DFT results

| Crystal | Symmetry | Method | B0 [GPa] |
|---|---|---|---|
| BaRh3B2 | P6/mmm | GGA-PBEsol | 195 |